Simulation summary

PET-OMat-S (machine-learned potential) gives the (010) surface of TaV2N (space group C2/m) (6.5 Å film) a surface energy of 2.16 J/m2.
HSE06 predicts that In substituting for Ga (site 1 of 2) in Zn3Ga2Ge3N8 (space group Cmm2) (1 in 4) has a density of states within about 0.4 eV of the Fermi level of 0.014 states/eV per atom.
PET-MAD-S 1.6 (machine-learned potential) gives a neutral Se vacancy (site 6 of 7) in W2Re2SSe7 (space group P1) (24-atom cell, from the pure elements) (remark: doubtful: it includes the strain energy of another functional's geometry) a formation energy of 2.26 eV.
r2SCAN predicts that Ca₂PSbSr (space group P4mm) has a volume of 35.1 Å³/atom.
r2SCAN predicts that GaInSSe (space group Pmn2₁) (remark: doubtful: it relaxed to a cell whose proportions differ from the given one's by over 8%) has a lowest optical phonon at the zone centre (negative if imaginary) of 45.56 cm⁻¹.
PBEsol gives Cu₂PdPt₈ (space group P1̄) a density of states within about 0.4 eV of the Fermi level of 1.178 states/eV per atom.
r2SCAN+D3(BJ)-ATM predicts that Au_Mg in Ag₂GeMgO₄ (space group I4̄) (1-in-4 replacement) has a net spin moment of the cell of 0.999 μB and a largest spin moment on one atom of 0.198 μB.
HSE06 gives the (11-20) surface of UV2O6 (space group P-31m) (7.4 Å film) (remark: doubtful: it includes the strain energy of another functional's geometry) a surface energy of 0.80 J/m2.
r2SCAN predicts that the (10-10) surface of V2W (space group P-3m1) (7.3 Å film) has a surface energy of 3.10 J/m2.
r2SCAN gives a neutral Nb vacancy in NbCo4Ni (space group F-43m) (24-atom cell, from the pure elements) a formation energy of 3.38 eV.
r2SCAN gives Bi_Se (6-fold site) in BaCu₄Se₃ (space group Cmcm) (1-in-12 replacement) a substitution energy of 1.64 eV.
PBEsol gives the Rb₂Se₅V (0 0 1) surface (space group C2) (4.9-Å-thick slab) (remark: not the ground state) a calculated band gap of 0.79 eV.
LDA gives BaKSb (space group P6₃/mmc) (remark: doubtful: it includes the strain energy of another functional's geometry) a formation energy of -0.85 eV/atom.
r2SCAN gives V_Ca× in BiCa₂Pd₉ (space group P4/mmm) (24-atom simulation cell) a density of states within about 0.4 eV of the Fermi level of 0.722 states/eV per atom.
PBEsol+SOC gives Ni₇Ru (space group P6̄m2) a density of states within about 0.4 eV of the Fermi level of 1.678 states/eV per atom, a largest spin moment on one atom of 0.804 μB and a largest orbital moment on one atom, in size of 0.063 μB.
PET-OMat-S (machine-learned potential) gives Fe_Al× in AlFe₂Ge (space group P4/mmm) (32-atom host supercell, chemical potentials taken from the elemental phases) a formation energy of 0.57 eV.
PET-MAD-S 1.6 (machine-learned potential) gives MgTiZn (space group P4/nmm) (remark: without LO-TO splitting) a highest zone-center phonon frequency of 269 cm-1.
MACE-MPA-0 (machine-learned potential) predicts that WCo2Al (space group P4/mmm) has a volume of 12.3 Å³/atom.
r2SCAN predicts that Au_Pd (site 1 of 3) in Ge₂Ni₂Pd₄Si (space group Amm2) (1-in-16 replacement) has a lattice constant a of 3.524 Å, a lattice constant b of 10.95 Å, a lattice constant c of 6.399 Å, a mean distance from the doped site to its 11 nearest neighbours of 2.740 Å and a change in volume per atom of 0.627 %.
r2SCAN-L predicts that Ga_Sb in A15 SbV₃ (1-in-8 replacement) has a substitution energy of 0.18 eV.
SevenNet-0 (machine-learned potential) gives N₂PU₂ (space group P3̄m1) a volume of 16.2 Å³/atom.
r2SCAN gives Bi_Ge (site 4 of 4) in GeSn (space group Cm) (1-in-16 replacement) a density of states within about 0.4 eV of the Fermi level of 0.192 states/eV per atom.
WC predicts that Pb₅Se₄Te (space group I4/mmm) (remark: doubtful: the gap is so narrow that the bands may be inverted) has a mean electron effective mass of 0.12 m_e.
r2SCAN predicts that V4AlSe8 (space group F-43m) has a volume of 20.4 Å³/atom.